The recoil ejection of O from the surface of monoclinic HfO2(-111) after chlorination, with terminal and bridging Cl densities of 2.3 and 6.9 per nm² (kick 25° from the outward normal at a random open azimuth to the O atom with 3 O-Hf bonds to the surface, 2.20 Å below the highest atom, 1.31 nm² cell at 0 K, single trajectory after a 11.75 eV recoil) was studied in r²SCAN molecular dynamics, where its kinetic energy of the O along the normal (at 5.37 fs) equals 8.54 eV, its kinetic energy of the O along the normal (at 10.55 fs) equals 5.53 eV, its kinetic energy of the O along the normal (at 17.28 fs) equals 2.93 eV, its kinetic energy of the O along the normal (at 27.72 fs) equals 1.52 eV, its kinetic energy of the O along the normal (at 42.41 fs) equals 0.98 eV and its kinetic energy of the O along the normal (at 54.99 fs) equals 0.90 eV.